Calculated properties

According to transition-state theory on HSE06-D3(BJ)//r²SCAN+rVV10 (no better than guessing on published processes), the initial uptake of tricarbonyl(trimethylenemethane)ruthenium with no inhibitor on H/Si(100)-(2×1) (1 H per dimer atom) vs a-SiO2 (OH density 4.1 nm⁻²) (precursor pressure at the surface 10 Pa) (remark: r2SCAN+rVV10 missed its lab check on sticking probabilities; first steps on ideal surfaces, not a film's selectivity; one patch of a glass that a learned potential made; the reference surface relaxed to a lower form; the slab has a lower form; this approach missed its lab check on selectivity; uptake on H-terminated Si is rough) has a log10 of the uptake rate on H-terminated Si over that on SiO2 (150 °C) of -9.4.